DFT results

r²SCAN+D3(BJ) gives Y2ScH3I6 in Cm a formation energy per atom of -1.50 eV atom⁻¹. v2-sregTM predicts that the (100) facet of Hf2WGa2 in P4/mbm (6.9 Å film) has an E_vac − E_F of 3.92 eV.